HfNbSn (I4/mmm, #139), (100) slab, film thickness 6.0 Å by DFT (PBEsol) → calculated energy band gap 0.00 eV
Hf3Co2Cu (P4/mmm, #123), cadmium substitutional on copper, 1 out of 4 by DFT (r2SCAN) → lattice parameter a 3.200 Å, lattice constant c 9.716 Å, mean distance between the dopant and its 8 nearest neighbours 2.882 Å, per-atom volume change ΔV/V0 5.174 %
MgCd6Te7 (Cm), Sb substituting for Cd (site 3 of 3), 1 in 12 by PBEsol+D3(BJ) → calculated HOMO-LUMO gap 0.275 eV
KNaRu2O6 (C2/c, #15), strontium substitutional on potassium, 1 out of 4 by DFT (r2SCAN) (remark: not the ground state) → substitution energy -2.29 eV
Li3YAs2, (10-10)-oriented film, about 11 Å thick, orientation given in the ordered crystal's axes, with sodium in place of the outermost lithium by vdW-DF-cx → valence band maximum below the vacuum level 2.69 eV
TaP (I4_1md, #109), boron substitutional on phosphorus, 1 out of 18 by rMS-RPBEl (remark: doubtful: it includes the strain energy of another functional's geometry) → substitution energy 2.09 eV
Pd5HgAs (P4/mmm, #123), nickel substitutional on palladium (12-fold site), 1 out of 20 by r2SCAN+rVV10 (remark: doubtful: the average over energy may be far from the value at the Fermi level itself, and can even change the other way) → DOS within ~0.4 eV of EF 0.510 states/eV per atom
Hg3SeTe2 (Imm2, #44), (010) slab, film thickness 13.6 Å by DFT (PBEsol) → electron affinity 4.72 eV
YZn4Ga2 (Cmmm, #65), (110) slab, film thickness 7.7 Å by DFT-LDA → calculated energy band gap 0.00 eV
RbNiInCl6 (P312, #149), (11-20) slab, film thickness 6.3 Å by hybrid DFT (HSE06) → γ_surf 0.14 J/m^2
Rb2PdH4 (I4/mmm, #139), (100) slab, film thickness 9.0 Å by DFT (r2SCAN) → valence band maximum below the vacuum level 4.73 eV
Zr6CrN7 (R-3m, #166) by hybrid DFT (HSE06) → DOS within ~0.4 eV of EF 0.244 states/eV per atom, spin polarization near EF -5.55 %, maximum atom-resolved spin moment 2.534 Bohr magnetons